{"formula": "monoclinic O16 Po7 Pt1", "sg": "C2/c", "xc": "r2SCAN meta-GGA", "enthalpy of formation [eV per atom]": -1.01}
{"formula": "hexagonal Cu1 P2 Y2", "sg": "P6₃/mmc", "xc": "r2SCAN meta-GGA", "enthalpy of formation [eV per atom]": -1.45}